Simulation summary

Fe4NiZnO8 in R3m was studied in r²SCAN+U, where its onset of opposite-spin states below the top of the valence band equals 0.60 eV and its absolute difference between majority- and minority-spin CBM energies equals 0.47 eV.
Within r²SCAN+rVV10, NpScK2Se4 in P2/m is found to have an onset of opposite-spin states below the top of the valence band of 1.60 eV and an absolute difference between majority- and minority-spin CBM energies of 0.17 eV.
Within DFT (r2SCAN), KLiRuF6 in P312 is found to have an onset of opposite-spin states below the top of the valence band of 0.75 eV and an absolute difference between majority- and minority-spin CBM energies of 1.80 eV.
Within r²SCAN+U, tetragonal spinel V2MnO4 in I4_1/a is found to have an onset of opposite-spin states below the top of the valence band of 0.77 eV and an absolute difference between majority- and minority-spin CBM energies of 0.38 eV.
TiCeNaO4 in P4/nmm was studied in r²SCAN+U, where its onset of opposite-spin states below the top of the valence band equals 2.91 eV and its absolute difference between majority- and minority-spin CBM energies equals 0.02 eV.
Within r²SCAN+U, CsLiNpBr6 in P-31c is found to have an onset of opposite-spin states below the top of the valence band of 0.15 eV and an absolute difference between majority- and minority-spin CBM energies of 0.80 eV.
CrLuBa2O6 in Fm-3m was studied in r²SCAN+U, where its onset of opposite-spin states below the top of the valence band equals 0.39 eV and its absolute difference between majority- and minority-spin CBM energies equals 1.00 eV.
Fe8La4Ca3Ba9O30 in P1 was studied in r²SCAN+U, where its onset of opposite-spin states below the top of the valence band equals 0.12 eV and its absolute difference between majority- and minority-spin CBM energies equals 0.17 eV.
WCrLaCaO6 in Pc was studied in r²SCAN+U, where its onset of opposite-spin states below the top of the valence band equals 1.35 eV and its absolute difference between majority- and minority-spin CBM energies equals 0.02 eV.
PuAc2O6 in Pnnm was studied in r²SCAN+U, where its onset of opposite-spin states below the top of the valence band equals 0.72 eV and its absolute difference between majority- and minority-spin CBM energies equals 0.77 eV.
VUCeO6 in P-31c was studied in r²SCAN+U, where its onset of opposite-spin states below the top of the valence band equals 2.36 eV and its absolute difference between majority- and minority-spin CBM energies equals 0.16 eV.
Mg2CuF6 in Cmce was studied in r²SCAN+U, where its onset of opposite-spin states below the top of the valence band equals 0.02 eV and its absolute difference between majority- and minority-spin CBM energies equals 2.58 eV.